{"compound": "rhombohedral TiNbC2", "space_group": "R-3m", "method": "PBEsol", "E_f [eV per atom]": -0.81}
{"compound": "tetragonal Ti2As", "space_group": "P4/nmm", "method": "HSE06", "E_f [eV per atom]": -0.95}
{"compound": "monoclinic BaAu2SnS2Se2", "space_group": "C2", "method": "r2SCAN", "E_f [eV per atom]": -0.86}
{"compound": "orthorhombic Ti2SiGe3", "space_group": "Amm2", "method": "LDA", "remark": "doubtful: it includes the strain energy of another functional's geometry", "E_f [eV per atom]": -0.35}
{"compound": "triclinic NiSe6I2", "space_group": "P-1", "method": "MS1", "remark": "doubtful: it includes the strain energy of another functional's geometry", "E_f [eV per atom]": -0.06}
{"compound": "Pd3Ir3GeSi2", "space_group": "P-6", "method": "BEEF-vdW", "E_f [eV per atom]": -0.44}
{"compound": "Li3NbO4", "space_group": "I-42m", "method": "optB86b-vdW", "E_f [eV per atom]": -2.59}
{"compound": "monoclinic Pb5Se3Te2", "space_group": "C2/m", "method": "r2SCAN+rVV10", "E_f [eV per atom]": -0.59}